formula; space group; system; theory; formation energy [eV per atom]
Ta3MoS8; -; sheet; MACE-MPA-0 (machine-learned potential); -1.01
Ta2WSi6 (tantalum tungsten silicide); C222; -; PBEsol; -0.51
Mo2WS3Se3; Cm; -; PBE+D3(BJ); -0.82
LiNa2SbO4; P-6m2; -; MACE-MPA-0 (machine-learned potential); -1.46